DFT results

At the r2SCAN with spin–orbit coupling level, rhombohedral ordered Sr₂NBr₀.₂Cl₀.₈ (R-3m, No. 166) shows a spin splitting of the valence band of 0.00 meV, a linear spin-splitting coefficient for holes of 0.00 eV Å, a spin-orbit-induced spin splitting in the conduction band of 0.00 meV and a linear spin-splitting coefficient of the conduction band of 0.00 eV Å.
According to r2SCAN, rhombohedral Fr₂AlTe₃O₁₂ (R-3m, No. 166) has an Al 3p partial density of states at the Fermi level per eV per Al atom of 0.011, a Te 5s partial density of states at the Fermi level per eV per Te atom of 0.001, a Te 5p partial density of states at the Fermi level per eV per Te atom of 0.011 and an O 2p partial density of states at the Fermi level per eV per O atom of 0.44.
According to r2SCAN+rVV10 shifted to the HSE06 gap, trigonal RbLaMgCl₆ (P-31c, No. 163) has a direct absorption edge (α = 1 μm⁻¹) of 6.57 eV, a theoretical absorption onset energy minus bandgap of 0.03 eV, a direct absorption edge (α = 10 μm⁻¹) of 6.67 eV, a 589 nm absorption coefficient due to k-conserving transitions of 0.00 per μm and a theoretical maximum power conversion efficiency of a 0.5 μm thick solar cell from direct absorption of 0.0 %.
At the r2SCAN level, tetragonal Fe₅Al₃B₂ (P4/mbm, No. 127) shows a K0 of 153 GPa.
According to r2SCAN, orthorhombic Sr₂RhIr (Amm2, No. 38) has a Sr 4d partial density of states at the Fermi level per eV per Sr atom of 0.22, a Rh 4d partial density of states at the Fermi level per eV per Rh atom of 0.55 and an Ir 5d partial density of states at the Fermi level per eV per Ir atom of 0.55.
At the r2SCAN level, tetragonal ordered TiMnFeGe₀.₅Si₀.₅ (P-4m2, No. 115) shows an optical dielectric constant (real part, 633 nm) of 5.0 and an imaginary part of the dielectric function at 633 nm of 24.
According to r2SCAN, Mg31ZnO32 (Pm-3m) has a K0 of 168 GPa.
At the r2SCAN level, tetragonal BaCe₂ZnS₅ (I4/mcm, No. 140) shows a modulus of the zinc nuclear quadrupole coupling e²Qq/h of 8.36 MHz and a highest NQR transition frequency for Zn of 2.51 MHz.
At the r2SCAN+rVV10 level, monoclinic BaYAuSe₃ (P2₁/m, No. 11) shows a formation energy relative to the convex hull of 32 meV per atom, a cohesive energy per atom of 4.82 eV per atom, a crystallographic density Dx of 6.70 g/cm³ and a DFT+SOC formation energy of -1.732 eV per atom.
According to r2SCAN, TiCoSi (Pnma) has an elastic constant C44 of 127 GPa, an elastic constant C55 of 117 GPa and an elastic constant C66 of 128 GPa.
According to r2SCAN+rVV10 shifted to the HSE06 gap, triclinic C₁₀H₈MnN₁₄ (P-1, No. 2) has a direct absorption edge (α = 1 μm⁻¹) of 2.92 eV, a theoretical absorption onset energy minus bandgap of 0.08 eV, a direct absorption edge (α = 10 μm⁻¹) of 4.58 eV, a 589 nm absorption coefficient due to k-conserving transitions of 0.00 per μm and a theoretical maximum power conversion efficiency of a 0.5 μm thick solar cell from direct absorption of 3.6 %.
At the r2SCAN level, hexagonal URu₆P₄ (P-6m2, No. 187) shows a U 6d partial density of states at the Fermi level per eV per U atom of 0.15, a U 5f partial density of states at the Fermi level per eV per U atom of 2.00, a Ru 4d partial density of states at the Fermi level per eV per Ru atom of 0.66 and a P 3p partial density of states at the Fermi level per eV per P atom of 0.12.
According to r2SCAN, orthorhombic Ca₂NiRhN₂ (Pmmm, No. 47) has an imaginary part of the interband dielectric function at 0.5 eV of 32, an imaginary part of the interband dielectric function at 0.75 eV of 14, an imaginary part of the interband dielectric function at 1 eV of 9.2, an imaginary part of the interband dielectric function at 1.25 eV of 6.2, an imaginary part of the interband dielectric function at 1.5 eV of 4.5 and an imaginary part of the interband dielectric function at 2 eV of 4.5.
At the r2SCAN level, Y2MgAg2 (P4/mbm) shows an Y 4d PDOS per atom integrated over occupied states of 2.3, a normalized first moment of the occupied Y 4d projected density of states about EF of -1.68 eV, an Ag 4d PDOS per atom integrated over occupied states of 9.7 and a normalized first moment of the occupied Ag 4d projected density of states about EF of -5.43 eV.
At the r2SCAN level, BiSc3(BO3)4 (R32) shows an energy separation between the two highest valence bands of 0.37 eV.
According to r2SCAN, cubic VIrZn₂ (F-43m, No. 216) has a V/N of 13.5 A^3/atom.
According to r2SCAN+rVV10, tetragonal SrYbI₂F₂ (P4mm, No. 99) has a closest Yb–F contact distance of 2.41 angstrom, a closest Sr–F contact distance of 2.47 angstrom, a closest Yb–I contact distance of 3.29 angstrom and a closest Sr–I contact distance of 3.35 angstrom.
According to r2SCAN+rVV10, triclinic Pr₆RuBr₁₀ (P-1, No. 2) has an effective mass of holes at 5° to the c-axis of 3.0 m_e, a hole effective mass at 14° from [1−10] of 7.7 m_e and a hole effective mass at 28° from [110] of 48 m_e.
According to r2SCAN, tetragonal BaRuRhAs₂ (I-4m2, No. 119) has an elastic constant C11 of 181 GPa, an elastic constant C12 of 67.1 GPa, an elastic constant C13 of 53.3 GPa, an elastic constant C33 of 105 GPa, an elastic constant C44 of 30.8 GPa and an elastic constant C66 of 86.1 GPa.
At the r2SCAN+U+rVV10 level, triclinic Ni(NH₂SO₃)₂·4H₂O (P-1, No. 2) shows a V/N of 8.8 A^3/atom.
According to r2SCAN+rVV10, neptunium-237 Mössbauer spectra of monoclinic Cu₂NpBr₆ (P2₁/c, No. 14) has a Np Mössbauer isomer shift with respect to NpAl₂ of 2 mm/s.
At the HSE06 level, triclinic C₂₀H₁₈O₈ (P-1, No. 2) shows a theoretical band gap of 1.30 eV.
At the r2SCAN level, Ag3NbO4 (Pmn21) shows an enthalpy of formation of -1.27 eV per atom.
According to r2SCAN+U+rVV10, monoclinic Mo₃SCl₇ (Cm, No. 8) has a V/N of 23.6 A^3/atom.